{"formula": "Li2Ba2AsBi", "sg": "Ama2", "xc": "TPSS", "remark": "doubtful: it includes the strain energy of another functional's geometry", "ΔE vs. P6̄m2 order [meV atom⁻¹]": -2.440}
{"formula": "La2S2HF", "sg": "Pmmn", "xc": "AM05", "remark": "doubtful: it includes the strain energy of another functional's geometry", "ΔE vs. P6̄m2 order [meV atom⁻¹]": -4.470}